First-principles data

Calculations on ScInCu2O4 [P-3m1, no. 164] with MACE-MPA-0 (machine-learned potential) yield a volume of 13.7 Å³ per atom. With LDA, we obtain for the HfSiC2 (11-20) surface [R3m, no. 160] (d_slab = 5.0 Å) an ionization potential of 4.00 eV. With rev-vdW-DF2, we obtain for a nanosheet of 3R-MoS2 [R3m, no. 160] (3L) (remark: doubtful) an electron affinity of 4.39 eV. In experiments on MoS2 (P63/mmc), the electron affinity is 4 eV. Calculations on the neutral point defect V_Si (site 1 of 2) in Ge2Si [P3m1, no. 156] (Ge-rich limit, 24-atom supercell) with LDA (remark: doubtful: it includes the strain energy of another functional's geometry) yield a formation energy of 2.64 eV. Calculations on TaW2 [P-3m1, no. 164] with vdW-DF-cx yield a density of states within about 0.4 eV of the Fermi level of 0.465 states/eV per atom. With PBEsol, we obtain for SnHfO4 [Pmn21, no. 31] a bulk modulus of 206 GPa. With PBEsol, we obtain for the 2H-CoAgO2 (11-20) surface (d_slab = 7.1 Å) a calculated band gap of 0.00 eV. Calculations on a neutral N vacancy (next to 3 In and 3 Sc) in ScInN2 [R-3m] (32-atom cell) with PBE yield a mean outward shift of the defect site's first shell of neighbours of 0.037 Å and a largest shift of a host atom of 0.093 Å. Calculations on the point defect Al_Zn in ZnCuO2 [P-4m2, no. 115] (on 1 of 8 sublattice sites) with PBE yield a lattice constant a of 3.188 Å, a lattice constant c of 4.706 Å, a mean distance from the doped site to its 4 nearest neighbours of 1.795 Å and a change in volume per atom of -0.687 %. Calculations on In2ZnTe2Se2 [Fmm2, no. 42] with PBE (remark: doubtful: it includes the strain energy of another functional's geometry) yield a formation energy of -0.48 eV per atom. With WC, we obtain for the (101) surface of HfO2 [P42/nmc] (11.9 Å film) (remark: doubtful: it includes the strain energy of another functional's geometry) a surface energy of 1.29 J/m². With optB88-vdW, we obtain for Sc3GaO6 [R3] (remark: doubtful: it includes the strain energy of another functional's geometry) a formation energy of -3.34 eV per atom. Calculations on the trigonal ZrLi2F6 (10-10) surface (d_slab = 17.2 Å) with PBEsol yield a surface energy of 0.28 J/m². With PBE, we obtain for the zinc-blende GaN (110) surface (d_slab = 6.4 Å) an ionization potential of 5.76 eV. As measured, GaN (P63mc) has an ionisation energy of 7.5 eV (p-type; sum of electron affinity and band gap). With PET-OMat-S (machine-learned potential), we obtain for ordered Sn0.25Ge0.75 [C2/m, no. 12] a volume of 27.0 Å³ per atom. Calculations on the HfSiO4 (100) surface [Pmn21, no. 31] (d_slab = 8.9 Å) with HSE06@PBE yield an electron affinity of 2.13 eV. Calculations on TiVCN [R3m] with PBE yield a density of states within about 0.4 eV of the Fermi level of 0.445 states/eV per atom. With rev-vdW-DF2, we obtain for the (11-20) surface of PtCoO2 [R-3m] (8.6 Å film) (remark: doubtful: it includes the strain energy of another functional's geometry) a surface energy of 2.02 J/m². With r2SCAN+D4, we obtain for the (110) surface of rock-salt RbBr [Fm-3m] (7.4 Å film) an ionization potential of 5.55 eV. With PBE, we obtain for the (110) surface of TiIn [P4/mmm] (10.5 Å film) a calculated band gap of 0.00 eV. With PET-OMAD-S+D3(BJ) (machine-learned potential), we obtain for a nanosheet of GaInSSe [Cm, no. 8] (1 monolayer) a formation energy of -0.46 eV per atom. With PBE, we obtain for the (100) surface plane of costibite (CoSbS) (d_slab = 7.2 Å) a density of states within about 0.2 eV of the Fermi level of 0.744 states/eV per atom. With r2SCAN, we obtain for the Cs2SeBr6 (111) surface [Fm-3m, no. 225] (d_slab = 12.3 Å) an ionization potential of 6.47 eV. With PET-OMat-S (machine-learned potential), we obtain for the alpha′-FeCo (110) surface (d_slab = 12.1 Å) a surface energy of 2.31 J/m². With rev-vdW-DF2, we obtain for the point defect P_Se in Mo3WSe2Te6 [P-6m2, no. 187] (on 1 of 6 sublattice sites) a substitution energy of 0.89 eV. Calculations on the zinc-blende CdTe (110) surface [F-43m, no. 216] (d_slab = 9.2 Å) with revPBE yield an electron affinity of 3.44 eV. When CdTe (cubic, F-43m) is measured, the electron affinity is 4.4 eV. With LAK, we obtain for NiSi2 [Fm-3m] a density of states within about 0.4 eV of the Fermi level of 0.258 states/eV per atom. With PBEsol, we obtain for ordered Cd0.25Zn0.75O [Amm2, no. 38] a formation energy of -1.32 eV per atom. With optB88-vdW, we obtain for ordered VAs0.5P0.5 [Amm2, no. 38] a volume of 14.6 Å³ per atom. Calculations on a neutral Al-on-Sc antisite (site 1 of 2) in Sc4AlN5 [R-3m] (40-atom cell) with PBE yield a mean outward shift of the defect site's first shell of neighbours of -0.074 Å and a largest shift of a host atom of 0.095 Å. With HSE06@PBE, we obtain for the Au2O3 (010) surface [Fdd2, no. 43] (d_slab = 13.0 Å) (remark: doubtful: the step to a band edge, which was taken from another method's bands, may not hold here) a calculated smallest direct gap of 1.152 eV. With optB86b-vdW, we obtain for the CaCl2-type CaBr2 (001) surface (d_slab = 6.5 Å) an ionization potential of 6.32 eV.